Simulation summary

Boltzmann equation in r2SCAN+rVV10 gives Tl₄Te₂SeS [Pmc2₁, no. 26] (temperature: 300) an average frequency-normalised phonon linewidth at 300 K (Boltzmann transport, r2SCAN) of 12.97 %.
Boltzmann equation in r2SCAN predicts that Cs₄HgGa₂GeTe₈ [Cc, no. 9] (temperature: 300) has an average frequency-normalised phonon linewidth at 300 K (Boltzmann transport, r2SCAN) of 10.64 %.
Boltzmann equation in r2SCAN predicts that Bi2ZnO6 [P42/mnm] (temperature: 300, grain: 50) has an average frequency-normalised phonon linewidth at 300 K (Boltzmann transport, r2SCAN) of 1.83 % and an off-diagonal share of the lattice thermal conductivity at 300 K from r2SCAN Boltzmann transport of 4.39 %.
Boltzmann equation in r2SCAN predicts that CeCmO₄ [I4₁/amd, no. 141] (temperature: 300) has an average frequency-normalised phonon linewidth at 300 K (Boltzmann transport, r2SCAN) of 2.27 % and an off-diagonal share of the lattice thermal conductivity at 300 K from r2SCAN Boltzmann transport of 9.21 %.
Boltzmann equation in r2SCAN predicts that GdYH2O2 [P-4m2] (temperature: 300) has an average frequency-normalised phonon linewidth at 300 K (Boltzmann transport, r2SCAN) of 1.30 % and an off-diagonal share of the lattice thermal conductivity at 300 K from r2SCAN Boltzmann transport of 0.44 %.
Boltzmann equation in r2SCAN predicts that MnIr₂Se₄ [Fd3̄m, no. 227] (temperature: 300) has an average frequency-normalised phonon linewidth at 300 K (Boltzmann transport, r2SCAN) of 0.32 % and an off-diagonal share of the lattice thermal conductivity at 300 K from r2SCAN Boltzmann transport of 0.87 %.
Boltzmann equation in r2SCAN+rVV10 gives Tl₃InTeSe₃ [Cm, no. 8] (temperature: 300) an average frequency-normalised phonon linewidth at 300 K (Boltzmann transport, r2SCAN) of 10.39 %.
Boltzmann equation in r2SCAN+rVV10 predicts that Rb₂MgGeTe₄ [C2/c, no. 15] (temperature: 300) has an average frequency-normalised phonon linewidth at 300 K (Boltzmann transport, r2SCAN) of 8.46 %.
Boltzmann equation in r2SCAN predicts that Ba2CrOsO6 [Fm-3m] (temperature: 300) has an average frequency-normalised phonon linewidth at 300 K (Boltzmann transport, r2SCAN) of 1.50 % and an off-diagonal share of the lattice thermal conductivity at 300 K from r2SCAN Boltzmann transport of 2.00 %.
Boltzmann equation in r2SCAN predicts that Ti₂SiN [P6₃/mmc, no. 194] (temperature: 300) has an average frequency-normalised phonon linewidth at 300 K (Boltzmann transport, r2SCAN) of 1.10 % and an off-diagonal share of the lattice thermal conductivity at 300 K from r2SCAN Boltzmann transport of 1.00 %.
Boltzmann equation in r2SCAN+rVV10 predicts that KTlTe [Pnma, no. 62] (temperature: 300) has an average frequency-normalised phonon linewidth at 300 K (Boltzmann transport, r2SCAN) of 11.28 %.
Boltzmann equation in r2SCAN gives PbMoO4 [I41/amd] (temperature: 300) an average frequency-normalised phonon linewidth at 300 K (Boltzmann transport, r2SCAN) of 12.24 %.
Boltzmann equation in r2SCAN+rVV10 gives Ag₂MgTe₂ [P3̄m1, no. 164] (temperature: 300) an average frequency-normalised phonon linewidth at 300 K (Boltzmann transport, r2SCAN) of 13.10 %.
Boltzmann equation in r2SCAN predicts that delafossite CuAlO2 [R-3m] (temperature: 300) has an average frequency-normalised phonon linewidth at 300 K (Boltzmann transport, r2SCAN) of 1.95 % and an off-diagonal share of the lattice thermal conductivity at 300 K from r2SCAN Boltzmann transport of 0.25 %.
Boltzmann equation in r2SCAN gives breathing pyrochlore CuInCr₄S₈ (temperature: 300) an average frequency-normalised phonon linewidth at 300 K (Boltzmann transport, r2SCAN) of 0.80 % and an off-diagonal share of the lattice thermal conductivity at 300 K from r2SCAN Boltzmann transport of 1.61 %.
Boltzmann equation in r2SCAN+rVV10 gives YbBe2P2 [P-3m1] (temperature: 300, grain: 50) an average frequency-normalised phonon linewidth at 300 K (Boltzmann transport, r2SCAN) of 0.76 % and an off-diagonal share of the lattice thermal conductivity at 300 K from r2SCAN Boltzmann transport of 0.49 %.
Boltzmann equation in r2SCAN gives TlAuGeTe₃ [P4/mcc, no. 124] (temperature: 300) an average frequency-normalised phonon linewidth at 300 K (Boltzmann transport, r2SCAN) of 4.97 % and an off-diagonal share of the lattice thermal conductivity at 300 K from r2SCAN Boltzmann transport of 39.61 %.
Boltzmann equation in r2SCAN gives Cu3Pd2PtO6 [Pmna] (temperature: 300) an average frequency-normalised phonon linewidth at 300 K (Boltzmann transport, r2SCAN) of 0.54 % and an off-diagonal share of the lattice thermal conductivity at 300 K from r2SCAN Boltzmann transport of 1.05 %.
Boltzmann equation in r2SCAN+rVV10 predicts that Cs₆RbNaPb₈ [Pa3̄, no. 205] (temperature: 300) has an average frequency-normalised phonon linewidth at 300 K (Boltzmann transport, r2SCAN) of 11.00 %.
Boltzmann equation in r2SCAN+rVV10 gives Au₃Sn₅P₆ [I4̄3m, no. 217] (temperature: 300) an average frequency-normalised phonon linewidth at 300 K (Boltzmann transport, r2SCAN) of 10.93 %.
Boltzmann equation in r2SCAN gives Mg₃₁ZnO₃₂ [Pm3̄m, no. 221] (temperature: 300) an average frequency-normalised phonon linewidth at 300 K (Boltzmann transport, r2SCAN) of 0.81 %.
Boltzmann equation in r2SCAN+rVV10 predicts that CuAu₃Ga₃AlTe₈ [P4̄, no. 81] has an average frequency-normalised phonon linewidth at 300 K (Boltzmann transport, r2SCAN) of 5.84 % and a direction-averaged lattice contribution to the thermal conductivity at 300 K from Boltzmann transport theory at the r2SCAN level of 0.43 W/m-K.
Boltzmann equation in r2SCAN predicts that Li₂NiSnO₄ [P2/m, no. 10] (temperature: 300, grain: 20) has an average frequency-normalised phonon linewidth at 300 K (Boltzmann transport, r2SCAN) of 9.73 %.
Boltzmann equation in r2SCAN+rVV10 predicts that Mg₄HgCd₂ZnSb₁₆ [I222, no. 23] (temperature: 300) has an average frequency-normalised phonon linewidth at 300 K (Boltzmann transport, r2SCAN) of 3.04 % and an off-diagonal share of the lattice thermal conductivity at 300 K from r2SCAN Boltzmann transport of 15.11 %.